HSE03 gives a two-dimensional crystal of Tl2O (R-3m, #166) (layer count 4) an electron affinity of 3.9 eV.
HSE06@PBE predicts that the (110) surface of HfSiO4 (I41/amd) (7.0 Å film) has an electron affinity of 3.2 eV.
LDA gives a MgCd2ZnO4(11-20) slab (P3m1, #156) (8.5 Å thick film) an electron affinity of 4.8 eV.
HSE06@PBE predicts that an In2S3(0001) slab (R-3c, #167) (5.8 Å thick film) has an electron affinity of 4.1 eV.
LDA predicts that the (110) surface of cubic SrF2 (Fm-3m) (16.3 Å film) has an electron affinity of 1.2 eV.
GGA-PBEsol gives a (110) surface slab of LiAlF4 (thickness ~9 Å, Br replacing the outermost F atoms) an electron affinity of 2.8 eV.
r2SCAN+rVV10 predicts that a two-dimensional crystal of 1T-HfS2 (layer count 4) has an electron affinity of 5.2 eV.
GGA-PBE predicts that a SrI2(100) slab (Pnma, #62) (18.9 Å thick film) has an electron affinity of 2.4 eV.
LDA gives a two-dimensional crystal of SnSb2Te4 (R-3m, #166) (layer count 2) an electron affinity of 4.6 eV.
GGA-PBEsol gives the (100) surface of ZnSnO3 (C2/m) (6.3 Å film) an electron affinity of 5.7 eV.
HSE06@PBE gives a two-dimensional crystal of CdGeCl6 (R3, #146) (layer count 2) (remark: doubtful) an electron affinity of 4.9 eV.
GGA-PBE predicts that a CaMg2Sb2(0001) slab (P-3m1, #164) (22.4 Å thick film) has an electron affinity of 2.4 eV.